Simulation summary

Al8Rh2Ge [C2/m, #12] | DFT (r2SCAN) | real part of the dielectric function at 633 nm 6.2 | ε2 at 633 nm 37
Ta2Rh2Au [P4/mbm] | DFT (r2SCAN) | real part of the dielectric function at 633 nm 5.4 | ε2 at 633 nm 18